DFT results

Crystal, Case, Theory, Remark, Result
amorphous InGaZnO4 (cooled at 270 K/ps), "Zn atom (bonded to 4 O at 1.89 to 2.11 Å) (the highest in coupling of 3 such), defect-free, quenched sample 8", r2SCAN with semicore states, such values missed their lab check; a learned potential made the glass, C_Q (e²qQ/h) of ⁶⁷Zn 33.9 MHz
amorphous In-Zn mixed oxide with a molar In-to-Zn ratio of 1:3, "Zn atom (bonded to 4 O; to 5 O without the defect; 3.02 Å from the defect) at an O vacancy holding two H (charge +2; as one H on metal and a hydroxyl; the missing O was bonded to 1 In and 3 Zn; nearest metals Zn at 1.9 Å, Zn at 1.9 Å, In at 2.4 Å, Zn at 2.5 Å and Zn at 3.0 Å)", r2SCAN meta-GGA, such values missed their lab check; a learned potential made the glass, C_Q (e²qQ/h) of ⁶⁷Zn 17.4 MHz; asymmetry parameter of the nuclear quadrupole interaction 0.27